DFT results

compound; space group; system; functional; remark; result; lab value
InNbS₂; P6̄m2; -; DFT (PBE); -; volume 21 Å³/atom; -
Mo3S6Br2; Amm2; -; DD-r2SCANH with spin-orbit coupling; -; excess of the least direct gap over the band gap by DD-r2SCANH 0.69 eV; -
Ba₂Pt₂Cd; Immm; -; DFT (PBE); -; "density 9.24 g/cm³; energy above competing phases 46 meV/atom; cohesive energy 3.77 eV/atom; states at Fermi level 0.68 per eV per atom"; -
Ba₃GeO₅; I4/mcm; -; DFT (r2SCAN); -; net magnetic moment 0.0 μB/atom; -
Al2O3: α-Al2O3 with 1 Al, 1 F and 2 N added, and 3 O removed, in charge state +2, structure 1a944a; -; -; PBEsol; -; energy from the start -2.67 eV; -
Li₂SnF₆ (lithium hexafluorostannate); P3̄1m; -; r2SCAN+rVV10; -; "density-of-states mass of the electrons 0.80 mₑ; electron mass in the lightest direction 0.81 mₑ; electron mass in the heaviest direction 0.81 mₑ; electrons' distance to the next band at their edge 5.00 eV; density-of-states mass of the holes 23.65 mₑ; hole mass in the lightest direction 6.52 mₑ"; -
Ba2SbH; P4/nmm; -; hybrid DFT (HSE06); -; computed least direct gap 1.19 eV; -
SrCdOS; P63mc; -; DFT (r2SCAN); -; volume 22 Å³/atom; -
La3Mg3Ni2Al; P-62m; (10-12) surface, no spin; DFT (r2SCAN); -; surface energy 0.9 J/m2; -
Al with 0.15% Ca, 120 nm grains and Σ5(310) boundaries; -; -; DFT (PBE); -; segregation energy -1.51 eV; -
Rb2Al2Si3O10; Fdd2; -; DFT (r2SCAN); -; formation energy -3.0 eV/atom; -
VCr4Ge3; I4/mcm; (100) surface; learned potential, on a structure that it relaxed and DFT didn't; -; "adsorption energy of H by a learned potential, on a structure that it relaxed and DFT didn't -0.25 eV; adsorption energy of N by a learned potential, on a structure that it relaxed and DFT didn't 0.53 eV; adsorption energy of H less that of N by a learned potential, on a structure that it relaxed and DFT didn't -0.78 eV"; -
NiSi₂ (nickel disilicide); Pnnm; -; DFT (r2SCAN); -; net magnetic moment 0.0 μB/atom; -
Na2Sc4Pd5; I4/mmm; -; r2SCAN+rVV10; -; "bulk modulus 41 GPa; shear modulus 20 GPa; Young's modulus 52 GPa"; -
GaP, doped with 10^16.8 cm⁻³ Zn, grown at 850 °C with anion share 0.25 and 10^−2 bar of hydrogen, annealed at 500 °C; -; -; HSE (33% exact exchange) defect energies in mass action; an upper limit; log10 of the compensating charge per cm³ 12; -
Cu Σ5(310) with B; -; -; PBE; -; "boundary energy -0.072 J/m²; segregation energy -1.25 eV per solute; segregation energy of the least bound solute -1.25 eV; boundary expansion 0.480 Å"; -
zinc-blende ZnS; F4̄3m; -; DFT (r2SCAN); -; bulk modulus 79 GPa; bulk modulus = 76 GPa (zincblende)
PbI₂ (lead iodide); P6₃/mmc; -; r2SCAN+rVV10; -; "density 6.14 g/cm³; energy above competing phases 81 meV/atom; cohesive energy 2.65 eV/atom"; "PbI2 (P-3m1): cohesive energy = 139.7 kcal/mol; PbI2 (hexagonal, P-3m1): density = 6160 kg/m³ (298 K)"
rock-salt yttrium monosulfide; Fm3̄m; -; DFT (r2SCAN); -; "density 4.76 g/cm³; cohesive energy 5.80 eV/atom; states at Fermi level 0.448 per eV per atom"; density = 4.92 g/cm³ (cubic)
Ca₃IrO; Pm3̄m; (100) slab; DFT (r2SCAN); -; surface energy 0.8 J/m2; -
Pt₂Al; Fm3̄m; (111) slab; DFT (PBE); -; surface energy 1.6 J/m2; -
SbO(AsO₄); C2/c; -; r2SCAN+rVV10; -; "density 4.97 g/cm³; energy above competing phases -51 meV/atom; cohesive energy 4.30 eV/atom"; -
CaPd₃; I4/mmm; -; DFT (r2SCAN); -; formation energy -0.5 eV/atom; -
Cd₃In₂O₆; C2/m; -; DFT (r2SCAN); -; net magnetic moment 0.0 μB/atom; -